* rock-salt MgO (100)/tetragonal CdZnTe2 (001) [zincblende (100)] heterointerface: r2SCAN+rVV10 with HSE06 band edges valence offset (film less substrate) -2.24 eV, conduction offset (film less substrate) 2.92 eV
* tetragonal ZnSnP2 (110)/hexagonal Si3N4 (10-10) heterointerface: r2SCAN+rVV10 with HSE06 band edges valence offset (film less substrate) 1.57 eV, conduction offset (film less substrate) -2.50 eV
* tetragonal MgF2 (110)/rhombohedral ZnPtF6 (01-12) heterointerface: r2SCAN+rVV10 with HSE06 band edges valence offset (film less substrate) -1.58 eV, conduction offset (film less substrate) 3.78 eV
* tetragonal K2PdCl4 (001)/monoclinic TaON (100) heterointerface: r2SCAN+rVV10 with HSE06 band edges valence offset (film less substrate) 1.61 eV, conduction offset (film less substrate) 1.58 eV
* cubic InP (100)/orthorhombic PtGeSe (010) heterointerface: r2SCAN+rVV10 with HSE06 band edges valence offset (film less substrate) -0.389 eV, conduction offset (film less substrate) 0.0954 eV
* trigonal La2O2S (0001)/paraelectric BaAl2O4 (10-10) heterointerface, lattice match 2: r2SCAN+rVV10 with HSE06 band edges valence offset (film less substrate) 0.783 eV, conduction offset (film less substrate) -0.769 eV
* kesterite Cu2ZnGeTe4 (001)/cubic Si (100) heterointerface: r2SCAN+rVV10 with HSE06 band edges valence offset (film less substrate) 0.329 eV, conduction offset (film less substrate) -0.397 eV
* h-YInO3 (11-20)/zinc-blende BeTe (110) heterointerface: r2SCAN+rVV10 with HSE06 band edges valence offset (film less substrate) -2.53 eV, conduction offset (film less substrate) -1.34 eV
* orthorhombic FeP2 (101)/cubic BaSnO3 (100) heterointerface: r2SCAN+rVV10 with HSE06 band edges valence offset (film less substrate) 1.60 eV, conduction offset (film less substrate) 0.628 eV
* cubic ZnSe (110)/orthorhombic InS (010) heterointerface: r2SCAN+rVV10 with HSE06 band edges valence offset (film less substrate) -0.189 eV, conduction offset (film less substrate) 0.265 eV
* palmierite-type Sr3V2O8 (01-12)/tetragonal CuInS2 (110) heterointerface: r2SCAN+rVV10 with HSE06 band edges valence offset (film less substrate) -2.93 eV, conduction offset (film less substrate) 1.11 eV
* cubic CaF2 (111)/β-Mg2Si (111) heterointerface: r2SCAN+rVV10 with HSE06 band edges valence offset (film less substrate) -7.08 eV, conduction offset (film less substrate) 1.87 eV